DFT results

| Formula | Symmetry | System | Method | Average lattice thermal conductivity at 300 K from the Boltzmann transport equation (HSE06, mass of one element changed) [W m-1 K-1] | Maximum directional κ$_{lat}$ at T = 300 K from the phonon BTE with HSE06 force constants and an artificial mass for one element [W m-1 K-1] | Lattice thermal conductivity along the least conductive direction at 300 K (BTE, HSE06, atomic mass of one element changed) [W m-1 K-1] | HSE06 BTE anisotropy factor of κ$_{lat}$ (max/min over directions) at T = 300 K with the mass of one atomic species changed | Average isotopically pure lattice thermal conductivity at 300 K (BTE, HSE06, atomic mass of one element changed) [W m-1 K-1] | Mean relative phonon linewidth at 300 K (BTE, HSE06, one element's mass changed) [%] |
|---|---|---|---|---|---|---|---|---|---|
| thulium copper telluride TmCuTe$_{2}$ | #156 | temperature: 300, mass of: Cu, mass: 107.9 | Boltzmann equation in the hybrid HSE06, with Cu's mass set to 107.9 | 2.30 | 2.49 | 1.93 | 1.29 | 2.31 | 3.62 |